Simulation summary

r²SCAN+rVV10 with HSE06 band edges run on trigonal TiSe2(0001) deposited on loellingite FeAs2(001) (remark: this method failed a lab check: a barrier's change between two metals on one substrate) finished: electron barrier height = 0.650 eV, hole barrier height = 0.674 eV
r²SCAN run on film of Zr3Al on amorphous SiO2 (remark: a learned potential made the glass) finished: gate electrode EWF = 3.67 eV, metal work function after separation from the dielectric = 3.44 eV, rigid work of separation = 2.57 J m⁻²